Computed values

Crystal, Case, Theory, Remark, Result
reaction IrCp(CO)2* + O* → Ir(cyclo[CCHCHCHCH])(CO)2* + OH* on Ir(100), -, RPBE//rev-vdW-DF2, "an adsorbate's ring lies on the surface, and has nearly left its metal", reaction barrier referenced to the separately adsorbed reactants 1.54 eV
reaction Ru(hfac)2(CO)2* → Ru(CF3C(O)CC(CF3)O)(hfac)(CO)2* + H* on Ru(0001) precovered with 5.0 H per nm², "1.59 nm² cell, hfac: hexafluoroacetylacetonate", r2SCAN+rVV10//rev-vdW-DF2, the same calculation in rev-vdW-DF2 missed its lab check on clean surfaces' barriers; the search may have missed a lower arrangement of the layer, "activation energy (E_a) relative to the adsorbed reactant state 0.92 eV; TS energy shift, covered minus clean surface, gas-referenced -0.06 eV"
InGaZnO₄ in the R3m structure with 11.1% Se occupancy of the Ga positions (dopant density 1.4×10²¹ cm⁻³), "crystalline, Ga and Zn in distinct layers, ordered neutral dopants, lattice constants fixed at pristine r2SCAN values, dopant site symmetry m, SOC neglected", DFT (r2SCAN), "not checked against measurements; another form is close in energy, and other methods may prefer it", "calculated centroid of the lowest minority-spin in-gap impurity band above the VBM 0.15 eV; calculated bottom of the lowest minority-spin impurity band in the gap, above the valence band edge 0.02 eV; calculated E_IB,top − E_VBM for the lowest minority-spin in-gap impurity band 0.19 eV; electron filling of the lowest-energy minority-spin impurity band in the bandgap 100 %; PDOS weight on Se of the lowest minority-spin in-gap impurity state 14 %; fraction of the lowest minority-spin in-gap impurity band localized on the neighbors of Se 52 %"
amorphous In-Ga-Zn oxide (In:Ga:Zn = 3:2:1), "O atom (of a hydroxyl; neighbours Zn at 2.14 Å (which has 5 O), In at 2.18 Å (5 O), In at 2.36 Å (6 O), In at 2.50 Å (6 O); H at 0.978 Å; 0.98 Å from the defect) at interstitial H (charge +1; as a hydroxyl; nearest metals In at 2.3 Å, In at 2.5 Å, In at 2.6 Å, Zn at 2.7 Å and In at 2.8 Å), 1 eV broadening, energy scale calibrated to ZnO's measured peak", LAK with a full core hole on r2SCAN geometries, such values missed their lab check; a learned potential made the glass, "rising-edge energy at 0.25 Mb in the O K-edge absorption spectrum 533.56 eV; normalized first moment of the O K-edge XAS spectrum over 528–548 eV 539.52 eV; O K-edge XANES peak energy (peak 1 of 3) 537.9 eV; E_peak (O K-edge XAS, 2nd of 3 peaks) 541.1 eV; O K-edge absorption peak energy (3rd of 3 peaks) 546.2 eV"
bare Fe(100), "recoil ejection of Fe from the surface, kick along the outward normal to the Fe atom, which has 9 Fe-Fe bonds to the surface and is outermost, 0.65 nm² cell at 0 K, one trajectory after a recoil of 5.865 eV", r2SCAN molecular dynamics, -, instantaneous restoring force experienced by Fe at time 13.22 fs 1.84 eV/Å; instantaneous restoring force experienced by Fe at time 24.24 fs 2.38 eV/Å; instantaneous restoring force experienced by Fe at time 39.38 fs 2.15 eV/Å; instantaneous restoring force experienced by Fe at time 54.33 fs 1.76 eV/Å; instantaneous restoring force experienced by Fe at time 76.26 fs 1.21 eV/Å; instantaneous restoring force experienced by Fe at time 103.95 fs 0.73 eV/Å
the reaction HfHNCl* → HfHCl* + N* on Hf/N-terminated HfN(100), -, RPBE//rev-vdW-DF2, -, activation energy (E_a) relative to the adsorbed reactant state 3.13 eV
interstitial H in amorphous Ga-Zn-O with an Ga/Zn atomic ratio of 1/2, "structure 3, 156 atoms per cell", HISS + transition-state theory with r2SCAN prefactors, "a learned potential made the glass; the activation energy is too high, to judge by measurements", "base-10 logarithm of the defect diffusivity in cm²/s at 100 °C, Fermi energy at the conduction band edge, with trapping at charge -1 -21.8; base-10 logarithm of the defect diffusivity in cm²/s at 200 °C, Fermi energy at the conduction band edge, with trapping at charge -1 -17.4; base-10 logarithm of the defect diffusivity in cm²/s at 300 °C, Fermi energy at the conduction band edge, with trapping at charge -1 -14.5; base-10 logarithm of the defect diffusivity in cm²/s at 400 °C, Fermi energy at the conduction band edge, with trapping at charge -1 -12.5"
B₂H₆ adsorbed on fluorinated rutile SnO₂(110) with 4.7 terminal and 4.7 bridging F per nm², "coverage 0.78 per nm², reacted: split into B2H5 (on F) and H (on F), 1 B-H bond opened", r2SCAN+rVV10, "not checked against measurements; electrons probably enter the slab's conduction band, so it's sensitive to the cell and method; depends on the slab's thickness; other products may be lower", "ΔE_ads, reactive, from the gas phase (exothermic < 0) -1.20 eV"
orthorhombic PbZrO₃, "Mo incorporated on the Zr sublattice, chemical potentials referenced to the elemental phases", rev-vdW-DF2 with HSE06 band edges, not checked against measurements, defect formation energy at mid-gap 4.30 eV; equilibrium charge state for a mid-gap Fermi level 2 e
activated complex of the insertion RuOF₄(g) + SiF₂(g) → RuO(SiF₃)F₃(g), along the singlet reaction coordinate, ωB97X-V, -, absolute value of the imaginary frequency 108 cm-1; net Hirshfeld charge on the first reactant moiety -0.07 e
hydroxylated (101) face of α-cristobalite SiO₂ with 4.9 OH nm⁻² present as single silanols, "band of the bend of CH bonded to two C and Hf (mixed with the C-C stretch of CH bonded to two C and Hf; the highest in wavenumber of 7 such; 2 modes per cell) at the reacting site after the step O-H* + Hf(MeCp)2Me(OMe) → O-Hf(MeCp)Me(OMe)* + MeCpH, 1.6 nm² supercell", r2SCAN+rVV10, the product may have lower forms, weight of the assigned motion in the band 43 %
monoclinic ZrO₂, "defect pair of Ga incorporated on the Zr sublattice and Y incorporated on the Zr sublattice, net charge -2 e", DFT (r2SCAN), -, "O Bader charge (one atom, 4.0 Å from the defect center) -1.34 e; O Bader charge (one atom, 4.2 Å from the defect center) -1.38 e"